| Crystal | Space group | System | Theory | Remark | Result |
|---|---|---|---|---|---|
| Aurivillius-phase strontium bismuth tantalate | No. 36 | Cd on the Sr site | DD-RSH-CAM | a further charge may be stable | only stable charge 0.00 e |
| Si2CN4 | Aea2 | Sc on Si's site | r2SCAN | - | unpaired electrons (charge 0) 1; unpaired electrons (charge -1) 0.0 |